Simulation summary

Compound  Symmetry  Theory  Result
CaSnN2  Pna21, no. 33  the study of doping limits (r2SCAN, against HSE06's band edges)  n-type pinning energy below the CBM -0.59 eV; p-type pinning level E_pin − E_VBM 1.17 eV
n = 2 Ruddlesden–Popper Sr3Ti2O7  -  the study of doping limits (r2SCAN, against HSE06's band edges)  n-type pinning energy below the CBM -1.34 eV; p-type pinning level E_pin − E_VBM 1.29 eV; lower of the n-type and p-type doping limits -1.34 eV
AgGaO2  Pna21  the study of doping limits (r2SCAN, against HSE06's band edges)  n-type pinning energy below the CBM -0.39 eV
BiMgO3  R3, no. 146  the study of doping limits (r2SCAN, against HSE06's band edges)  n-type pinning energy below the CBM 1.34 eV; p-type pinning level E_pin − E_VBM 0.64 eV
Cd2Ti3O8  C2/m, no. 12  the study of doping limits (r2SCAN, against HSE06's band edges)  n-type pinning energy below the CBM 0.31 eV; p-type pinning level E_pin − E_VBM 1.67 eV
Bi4Ge3O12  I-43d, no. 220  the study of doping limits (r2SCAN, against HSE06's band edges)  n-type pinning energy below the CBM 1.30 eV; p-type pinning level E_pin − E_VBM 1.03 eV
AgOCN  P21/m, no. 11  the study of doping limits (r2SCAN+rVV10, against HSE06's band edges)  n-type pinning energy below the CBM 2.44 eV
ZnSiSb2  I-42d, no. 122  the study of doping limits (r2SCAN, against HSE06's band edges)  n-type pinning energy below the CBM 0.59 eV; p-type pinning level E_pin − E_VBM -0.27 eV; lower of the n-type and p-type doping limits -0.27 eV
Cs2Ga2Sb2O7  P-3m1, no. 164  the study of doping limits (r2SCAN, against HSE06's band edges)  n-type pinning energy below the CBM 0.71 eV
Ag2MgSiSe4  I-42m  the study of doping limits (r2SCAN, against HSE06's band edges)  n-type pinning energy below the CBM 0.82 eV; p-type pinning level E_pin − E_VBM 0.11 eV
Nd2Hf2O7 pyrochlore  -  the study of doping limits (r2SCAN, against HSE06's band edges)  n-type pinning energy below the CBM 0.61 eV; p-type pinning level E_pin − E_VBM 1.24 eV
TlCuHfS3  Cmcm, no. 63  the study of doping limits (r2SCAN+rVV10, against HSE06's band edges)  n-type pinning energy below the CBM 0.37 eV; p-type pinning level E_pin − E_VBM -0.36 eV
Cu2CdSn3S8  P4332, no. 212  the study of doping limits (r2SCAN+rVV10, against HSE06's band edges)  n-type pinning energy below the CBM -0.03 eV
BaTm2O4  Pnma, no. 62  the study of doping limits (r2SCAN, against HSE06's band edges)  n-type pinning energy below the CBM 0.10 eV; p-type pinning level E_pin − E_VBM 0.54 eV
ZnBeS2  I-42d, no. 122  the study of doping limits (r2SCAN, against HSE06's band edges)  n-type pinning energy below the CBM 0.718 eV; p-type pinning level E_pin − E_VBM -0.25 eV
Tl3AsO4  P63  the study of doping limits (r2SCAN, against HSE06's band edges)  n-type pinning energy below the CBM 0.20 eV
Cu2CdGeTeS3  Cm, no. 8  the study of doping limits (r2SCAN, against HSE06's band edges)  n-type pinning energy below the CBM 0.46 eV; p-type pinning level E_pin − E_VBM 0.14 eV
ordered MgTe0.75S0.25  Pmm2, no. 25  the study of doping limits (r2SCAN+rVV10, against HSE06's band edges)  n-type pinning energy below the CBM -0.47 eV; p-type pinning level E_pin − E_VBM 0.14 eV; larger of the n-type and p-type doping limits 0.14 eV
BiScO4  P2/c  the study of doping limits (r2SCAN+rVV10, against HSE06's band edges)  n-type pinning energy below the CBM 0.07 eV; p-type pinning level E_pin − E_VBM 1.60 eV
BeZnGe2As4  I-4, no. 82  the study of doping limits (r2SCAN, against HSE06's band edges)  n-type pinning energy below the CBM 0.27 eV; p-type pinning level E_pin − E_VBM -0.31 eV
BiRuSe  P21/c, no. 14  the study of doping limits (r2SCAN+rVV10, against HSE06's band edges)  n-type pinning energy below the CBM -0.57 eV; p-type pinning level E_pin − E_VBM -0.20 eV; larger of the n-type and p-type doping limits -0.20 eV
zinc blende AlAs  -  the study of doping limits (r2SCAN, against HSE06's band edges)  n-type pinning energy below the CBM -0.57 eV; p-type pinning level E_pin − E_VBM -0.33 eV; lower of the n-type and p-type doping limits -0.57 eV
Nd2Zr2O7  Fd-3m  the study of doping limits (r2SCAN, against HSE06's band edges)  n-type pinning energy below the CBM 0.68 eV; p-type pinning level E_pin − E_VBM 1.33 eV
N2O4  P21/c, no. 14  the study of doping limits (r2SCAN+rVV10, against HSE06's band edges)  n-type pinning energy below the CBM 0.23 eV; p-type pinning level E_pin − E_VBM -0.15 eV; lower of the n-type and p-type doping limits -0.15 eV
CuMg2InSe4  Cm  the study of doping limits (r2SCAN, against HSE06's band edges)  n-type pinning energy below the CBM -0.21 eV; p-type pinning level E_pin − E_VBM 0.35 eV; lower of the n-type and p-type doping limits -0.21 eV
K2ZnSnSe4  I-42m, no. 121  the study of doping limits (r2SCAN, against HSE06's band edges)  n-type pinning energy below the CBM 1.17 eV
ordered Hg0.25Zn0.75Se  P-43m, no. 215  the study of doping limits (r2SCAN+rVV10, against HSE06's band edges)  n-type pinning energy below the CBM 0.02 eV; p-type pinning level E_pin − E_VBM -0.29 eV; lower of the n-type and p-type doping limits -0.29 eV
Cu2InAlSe4  I-4  the study of doping limits (r2SCAN, against HSE06's band edges)  n-type pinning energy below the CBM 0.38 eV; p-type pinning level E_pin − E_VBM -0.13 eV
hexagonal Ga2S3  -  the study of doping limits (r2SCAN, against HSE06's band edges)  n-type pinning energy below the CBM 0.20 eV; p-type pinning level E_pin − E_VBM 0.26 eV
Zn3BeTe4  P-43m, no. 215  the study of doping limits (r2SCAN, against HSE06's band edges)  n-type pinning energy below the CBM 0.985 eV; p-type pinning level E_pin − E_VBM -0.65 eV
Lu2ZrO5  Cmcm, no. 63  the study of doping limits (r2SCAN, against HSE06's band edges)  n-type pinning energy below the CBM 0.83 eV; p-type pinning level E_pin − E_VBM 2.10 eV; lower of the n-type and p-type doping limits 0.83 eV
NdSmTe3  Pnma, no. 62  the study of doping limits (r2SCAN+rVV10, against HSE06's band edges)  n-type pinning energy below the CBM -1.34 eV; p-type pinning level E_pin − E_VBM -0.50 eV; larger of the n-type and p-type doping limits -0.50 eV